Computed values

When CaPdPtAu$_{4}$ (I$\bar{4}$m2, tetragonal) is calculated with LDA (remark: doubtful: it includes the strain energy of another functional's geometry), the energy of mixing ΔE$_{mix}$ (reference states: CaPd$_{2}$Au$_{4}$ and CaPt$_{2}$Au$_{4}$, both in space group I4/mmm) is -1.049 meV per atom.